{"formula": "thermal ALD of Cu on Cu(111) from [CuI]3, then CH3CH2OH", "case": "doses: 10 Pa for 2 s then 100 Pa for 10 s, with 5 s purges", "xc": "a mean-field microkinetic model on RPBE//rev-vdW-DF2 (worse than guessing on published processes)", "remark": "this model missed its lab check; growth may be false or begin too cold, as the functionals may put it too far downhill; no growth of Cu", "net number of Cu atoms deposited per unit area per cycle at 100 °C [atoms/nm²]": 0.00, "net number of Cu atoms deposited per unit area per cycle at 200 °C [atoms/nm²]": 0.00}
{"formula": "the reaction Si3H8* → SiH3SiH2SiH2* + H* on Si-terminated TaSi2(10-12) precovered with 7.9 CH3O per nm²", "case": "1.53 nm² cell", "xc": "harmonic transition-state theory on r2SCAN+rVV10//rev-vdW-DF2", "remark": "the same calculation in rev-vdW-DF2 missed its lab check on clean surfaces' barriers; the layer has a lower arrangement that the search missed; the surface itself rearranges; counts from the reactant's rearranged layer; the top may be too high, as its layer is in a higher form than the reactant's; the search may have missed a lower arrangement of the layer; may include a further rebuilding of the surface; getting through the layer probably has a higher barrier", "log10(sr) at 300 °C, with sr the reactive sticking coefficient without blocking by the layer": -11.3}
{"formula": "gaseous SiH2(C2H4)", "case": "name: (ethylene)dihydridosilicon", "xc": "binary-encounter-Bethe (BEB) theory on G0W0 levels//ωB97X-D3(BJ)", "remark": "not checked against measurements", "total electron-impact ionization cross section at 70 eV [Å²]": 10.1, "total electron-impact ionization cross section at 100 eV [Å²]": 9.55, "total electron-impact ionization cross section at 200 eV [Å²]": 7.25, "total electron-impact ionization cross section at 500 eV [Å²]": 4.11, "total electron-impact ionization cross section at 1000 eV [Å²]": 2.45}
{"formula": "cristobalite-like GeSe2", "sg": "I-42d", "case": "interstitial Au", "xc": "r2SCAN+rVV10", "nearest-neighbor Au-Se distance (charge state +1) [angstrom]": 2.58}
{"formula": "amorphous sp² network of BN", "case": "reaction B-N + HCl → B-Cl + H-N of one molecule with one B-N bond, one typical bond, r = 1.44 Å, θ(B–N–B) = 110°/119° to it, nearest neighbors of attacked B: 3 N, of leaving N: 3 B", "xc": "PBE0-D3(BJ) on r2SCAN+rVV10 geometries", "remark": "the same calculation in r2SCAN+rVV10 missed its lab check on reaction energies; the glass is a bond-switching model", "reaction energy relative to the gas-phase molecule and the pristine glass (negative = exothermic) [eV]": 1.02}
{"formula": "amorphous oxide of Ga and Zn in the atomic ratio 2:1", "case": "Zn atom (bonded to 4 O; 2.51 Å from the defect) at interstitial H (charge +1; as a hydroxyl; nearest metals Ga at 2.3 Å, Zn at 2.5 Å, Zn at 2.5 Å, Ga at 2.9 Å and Ga at 3.1 Å)", "xc": "DFT-r2SCAN", "remark": "not checked against measurements; a learned potential made the glass; without the cell's charged background, about 0.2 eV higher per unit of positive charge; with the core hole its sign may differ", "initial-state Zn 1s binding energy relative to the average for zinc in the defect-free film [eV]": 0.33, "Zn 1s BE shift (initial state only, same atom, defective minus pristine) [eV]": 0.55}
{"formula": "thermal ALD of W on W(110) from WF6, then (CH3)3CNH2", "case": "doses: 10 Pa for 2 s then 100 Pa for 10 s, with 5 s purges", "xc": "a mean-field microkinetic model on r2SCAN+rVV10//rev-vdW-DF2 (worse than guessing on published processes)", "remark": "this model missed its lab check; no growth of W, with solid C favoured; that may be false, as this functional puts deposition too far uphill", "net number of W atoms deposited per unit area per cycle at 400 °C [atoms/nm²]": 0.00}
{"formula": "HfZrO4", "sg": "Pc", "case": "W on Hf's site next to a vacancy of O, polar orthorhombic phase, Hf and Zr in alternate (001) planes, charge +1, spin 1/2, on the O site with 2 Hf and 2 Zr at a mean 2.19 Å, about C1 symmetry, nucleus: W with 6 O at 1.94 to 2.16 Å, part of the defect and with the most spin", "xc": "DFT-HSE06", "remark": "transition-metal guests' couplings missed their lab check; much of the isotropic part may be the PAW potential's error; the PAW potential made test molecules' isotropic parts too large; the orbital term is left out, and may be large; the isotropic part lacks core polarization; in a test radical the isotropic part was over 25% off the all-electron value", "A_iso(¹⁸³W) [MHz]": -152}
{"formula": "a Si dangling bond (backed by three Si) with B in place of the Si near the interface of HfO2 on Si(001)", "case": "0.7 Å into the Si from interface 2, the lower (001) face of Si against HfO2", "xc": "HISS", "remark": "one site in one model; shallow levels aren't counted", "q(EF = E_VBM), Si [e]": 0.00, "stable charge state at the Si CBM [e]": -1}
{"formula": "(001)-(2×1) surface of Ge, clean away from the reaction site", "case": "reaction SiH2Cl* → SiHCl* + H* (decomposition of an adsorbed fragment; the group's H moves to a surface Ge atom that is three or more bonds from its site, and its Si atom bonds to a surface Ge atom that is two bonds from its site) at the two atoms of one dimer (Ge-SiH2Cl and Ge-Cl), 2.56 nm² supercell", "xc": "r2SCAN+rVV10", "remark": "not checked against measurements; the reference surface relaxed to a lower form", "reaction energy to the product at the most stable site found [eV]": -0.22}
{"formula": "bare TiN(100)", "case": "ordered monolayer of the phosphonic acid C6H6F9O3P (R-PO(OH)2 → RPO3H* + ½ H2, R = 1H,1H,2H,2H-perfluorohexyl), 3.2 molecules per nm², 2 per cell", "xc": "rev-vdW-DF2", "remark": "this kind of calculation missed its lab check; such tilts were far too large", "mean chain tilt from the substrate normal [degrees]": 42}
{"formula": "initially bare α-MoO3(010), after replacing 1.5 O per nm² by S", "case": "reaction O(surface) + H2S(g) → S(surface) + H2O(g), 1.29 nm² supercell", "xc": "RPA@PBEsol//r2SCAN+rVV10", "remark": "not checked against measurements; the slab may be too thin", "average reaction energy from zero to this coverage [eV]": -0.22}
{"formula": "HfO2", "sg": "Pca21", "case": "polar orthorhombic, axes b < c < a, shear on the (001) plane along [100], other stress components relaxed", "xc": "DFT-r2SCAN", "remark": "not checked against measurements; the functionals may not fail in the same way; the crystal gives way abruptly", "engineering shear strain at peak shear stress [%]": 7.4}
{"formula": "a-In–Ga–Zn–O with cation ratio In:Ga:Zn = 1:2:1", "case": "metal with the most spin at an O vacancy holding one H (charge 0; with one electron trapped on metals)", "xc": "DFT-r2SCAN", "remark": "not checked against measurements; a learned potential made the glass; this method's Ga and In couplings were 30 to 70% too small in two measured radicals; the isotropic part lacks core polarization; such forms are almost never the stable ones; some sites may ionize in a larger cell; some sites have a separate and much higher structure than the next lower charge's", "isotropic ⁶⁹Ga hyperfine coupling, mean over 11 sites where that is Ga [MHz]": 2265, "lowest isotropic hyperfine constant a_iso for ⁶⁹Ga of 11 sites where that is Ga [MHz]": 1057, "highest ⁶⁹Ga Fermi-contact hyperfine coupling across 11 sites where that is Ga [MHz]": 4035, "1σ dispersion of A_iso(⁶⁹Ga) among 11 sites where that is Ga [MHz]": 1002, "isotropic ⁶⁹Ga hyperfine coupling (mean over the 7 sites where it's bonded to 3 O) [MHz]": 2074, "isotropic ⁶⁹Ga hyperfine coupling (mean over the 3 sites where it's bonded to 3 O and 1 H) [MHz]": 2424}
{"formula": "amorphous In-Ga-Zn oxide (In:Ga:Zn = 10:1:1)", "case": "In atom (bonded to 6 O; 3.99 Å from the defect) at an O vacancy (charge +2; the missing O was bonded to 2 In and 1 Zn; nearest metals In at 2.4 Å, Zn at 2.5 Å, In at 2.6 Å, In at 3.3 Å and In at 3.6 Å)", "xc": "HSE06 on r2SCAN geometries", "remark": "such values missed their lab check, which had only other elements; a learned potential made the glass; the structure isn't a minimum in HSE06; includes a lasting rearrangement of the glass", "¹¹⁵In quadrupolar coupling constant C_Q [MHz]": 321}
{"formula": "Y adatom on Rh(100)", "xc": "r2SCAN+rVV10", "remark": "this method missed its lab check on metal adatoms; the program warned about an electronic state", "adsorption energy referenced to the isolated gas-phase atom (negative if bound) [eV]": -7.079}
{"formula": "an O vacancy with added N near the interface of amorphous Al2O3 on amorphous InGaZnO4", "case": "0.7 Å into the amorphous InGaZnO4 from interface 2", "xc": "HISS", "remark": "one site in one model; a metastable level in HSE06; the glass itself may hold the carrier; the passivant doesn't stay bonded at the defect; includes a wider rearrangement of the stack; an unsure charge correction; the same calculation in HSE06 missed its lab check", "+4/+3 CTL referenced to the VBM of amorphous InGaZnO4 [eV]": 2.86}
{"formula": "gaseous Ge2", "case": "name: digermanium", "xc": "G0W0@ωB97X-D3(BJ)//ωB97X-D3(BJ)", "remark": "not checked against measurements", "binding energy of occupied level 1 counted down from the HOMO, degenerate levels counted once [eV]": 7.5, "binding energy of occupied level 2 counted down from the HOMO, degenerate levels counted once [eV]": 8.0, "binding energy of occupied level 3 counted down from the HOMO, degenerate levels counted once [eV]": 8.3, "binding energy of occupied level 4 counted down from the HOMO, degenerate levels counted once [eV]": 12.5, "binding energy of occupied level 5 counted down from the HOMO, degenerate levels counted once [eV]": 13.4, "binding energy of occupied level 6 counted down from the HOMO, degenerate levels counted once [eV]": 16.3}
{"formula": "amorphous HfO2 on amorphous InGaZn4O7", "case": "O atom (bonded to 3 Hf at 2.04 to 2.21 Å; 1.8 Å into the amorphous HfO2 from the interface) in a stack", "xc": "PBEsol ΔSCF on HSE06 geometries", "remark": "atoms' shifts narrowly missed their lab check; one small model of the interface", "O 1s XPS peak shift towards higher binding energy from the average position inside the amorphous HfO2 [eV]": 0.05, "initial-state O 1s core-level shift with respect to the average line position inside the a-HfO2 [eV]": 0.10, "O 1s final-state shift vs. the mean BE inside the a-HfO2 layer [eV]": -0.05}
{"formula": "glassy In2O3", "case": "O atom (bonded to 4 In; 3.39 Å from the defect) at an O vacancy with one H 2.6 Å away (charge -1; as H on metal; the missing O was bonded to 4 In; the metals nearest to the vacant site are In at 1.8 Å, In at 2.1 Å, In at 2.3 Å, In at 3.0 Å and In at 3.9 Å)", "xc": "DFT-r2SCAN", "remark": "such values missed their lab check; a learned potential made the glass; it may ionize in a larger cell; metals trap two of the electrons, and in HSE06 such forms are almost never as stable as charge +1", "¹⁷O NMR quadrupolar coupling parameter C_Q [MHz]": 2.60, "EFG asymmetry parameter η": 0.38}
{"formula": "Ag_i in amorphous La2O3", "case": "q = 0, average of the lowest-energy sites of the cells", "xc": "DFT-r2SCAN", "remark": "a learned potential made the glass", "q_Bader(Ag) [e]": -0.03, "total spin magnetic moment [μ_B]": 1}
{"formula": "ordered In0.25Al0.75P", "sg": "P-43m", "case": "lithium interstitial, ordered phase of the alloy", "xc": "HSE06 + a hydrogenic model with r2SCAN's band mass", "remark": "a lower state may be missing; the host's gap may be too narrow; this method missed its lab check", "trap level Et − Ev (+1/0) [eV]": 2.32, "trap depth Ec − Et (+1/0) [eV]": 0.08}
{"formula": "the aqueous cleavage of the Si-O bond of SiF3-OSi(OH)3 (a cluster model of SiO2) by F⁻", "case": "no further explicit waters, etchant at 1 mol/L, associative path", "xc": "LC-ωPBE-D3(BJ)/SMD//B3LYP-D4", "remark": "this method missed its lab check; no saddle was found, so a constrained structure stands in for it; in ωB97M-V/SMD it lies below a neighboring minimum, so is no barrier from that side; with so few waters the separated reactants lie too high, so the etchant seems too reactive", "ΔG of TS2 vs. separated reactants (Si–O cleavage, 25 °C) [kJ/mol]": 38.4}
{"formula": "Na+In co-substituted ZnO in the zinc blende structure (cation site fractions: Na 16.7%, In 16.7%)", "case": "0 GPa, Zn32Na8In8O48 quasirandom supercell, single configuration", "xc": "DFT-r2SCAN", "remark": "not checked against measurements", "total energy difference with respect to the wurtzite phase [meV per formula unit]": 8.5}
{"formula": "planar-constrained hexagonal h-GaN with 8.33% of the cations replaced by Zn and 8.33% by Ti", "case": "epitaxially strained to the (0001) plane of the wurtzite phase at -2% biaxial strain, single Ga40Zn4Ti4N48 SQS", "xc": "DFT (LDA)", "remark": "not checked against measurements", "a lattice parameter [angstrom]": 3.106, "unit-cell edge c [angstrom]": 5.115}
{"formula": "O vacancy near the amorphous SiO2/β-Ga2O3(-201) interface", "case": "2.9 Å from interface 1 on the β-Ga2O3 side, 4-fold Ga-coordinated site", "xc": "TASK", "remark": "one site in one model; shallow levels aren't counted", "stable charge state at EF = VBM of β-Ga2O3 [e]": 2, "stable charge with the Fermi level at the CBM of β-Ga2O3 [e]": -2}
{"formula": "tetragonal SrTiO3", "sg": "I4/mcm", "case": "defect pair of the hydrogen interstitial and a magnesium substitutional on titanium, charge 0, spin 1/2, about C1 symmetry, nucleus: Mg with 6 O at 1.96 to 2.09 Å and 1 H at 2.00 Å, part of the defect, 2.05 Å from the atom with the most spin", "xc": "r2SCAN on HSE06 geometries", "remark": "this charge is never the stable one; some of the distortion may be the host's own", "²⁵Mg quadrupolar coupling constant CQ [MHz]": -1.37, "spin density integrated over the atom's Voronoi cell [electrons]": -0.004}
{"formula": "Sn(OH)3-NHSn(OH)3 + H3PO4 reaction in water (Sn–N cleavage, cluster model of an oxidized Sn nitride surface)", "case": "3 additional explicit water molecules, 1 M etchant, pathway in which the metal first binds the incoming group", "xc": "ωB97M-V/SMD//B3LYP-D4", "remark": "this method missed its lab check; the change with temperature is unreliable; rough, as its top isn't a saddle; the metal has fewer neighbors than in many solids, so may react far more easily than its film; the metal may hold too few waters; ωB97M-V's barriers on metals are below measured ones; forms with a further bridge, which can be much lower, were left out", "activation free energy at 80 °C (largest rise from the reactants or any earlier minimum) [kJ/mol]": 71.2, "log10(k_Eyring/s⁻¹) per bond at 80 °C with 1 mol/L etchant": 2.3, "activation free energy at 160 °C (largest rise from the reactants or any earlier minimum) [kJ/mol]": 71.9, "log10(k_Eyring/s⁻¹) per bond at 160 °C with 1 mol/L etchant": 4.3}
{"formula": "amorphous In-Ga oxide (In:Ga = 3:1)", "case": "O atom (bonded to 3 In; 1.70 Å from the defect) at interstitial H (charge -1; as a hydroxyl; nearest metals In at 2.6 Å, In at 2.6 Å, In at 3.0 Å, In at 3.0 Å and Ga at 3.2 Å)", "xc": "DFT-r2SCAN", "remark": "not checked against measurements; a learned potential made the glass; it may ionize in a larger cell; metals trap two of the electrons, and in HSE06 such forms are almost never as stable as charge +1; includes a lasting rearrangement of the glass; without the cell's charged background, about 0.2 eV higher per unit of positive charge; with the core hole its sign may differ", "initial-state O 1s binding energy relative to the average for oxygen in the defect-free film [eV]": 0.26, "O 1s BE shift (initial state only, same atom, defective minus pristine) [eV]": 0.43}
{"formula": "Ta5N6", "sg": "P63/mcm", "case": "Os on Ta's site, the lowest of the inequivalent sites", "xc": "DFT-r2SCAN", "remark": "not checked against measurements; the ideal crystal is unstable in this method", "defect formation energy of dissolved Os, chemical potentials fixed by bulk Os and bulk Ta [eV]": 3.57}
{"formula": "4H-SiC(0001), with one H on each top Si atom", "case": "reaction Si-H* + SiH3(NiPr2) → Si-SiH3* + HNiPr2 (ligand exchange on a hydrogen-ended surface), 0.98 nm² cell", "xc": "HSE06-D3(BJ)//r2SCAN+rVV10 with a ωB97M-V cluster correction", "remark": "not checked against measurements; on the hexagonally stacked one of this polytype's two terraces", "energy change on reactant adsorption (adsorbed minus separated) [eV]": -0.55, "reaction energy with reactants and products at infinite separation [eV]": 0.30, "ΔE_rxn from separated reactants to products still adsorbed on the surface [eV]": -0.12, "gaseous product desorption energy [eV]": 0.42}
{"formula": "Si-I", "case": "defect pair of a substitutional carbon dopant and a substitutional carbon dopant, total spin moment of 0 μB in the 0 charge state and 1 μB in the -1 charge state", "xc": "HISS", "remark": "the spin is unsure; may be a broken-symmetry spin state; the pair isn't bound at some charges; such barriers missed their lab check, and real ones can be far lower", "Marcus-theory energy barrier to hole capture, initial charge -1 [eV]": 0.76}